Co4Ge3Si (space group Pm, #6) was studied in PET-OMat-S (machine-learned potential), where its enthalpy of formation equals -0.3 eV per atom.
GaInSeTe (space group P3m1, #156) was studied in PET-OMat-S (machine-learned potential) (remark: doubtful: it includes the strain energy of another functional's geometry), where its enthalpy of formation equals -0.4 eV per atom.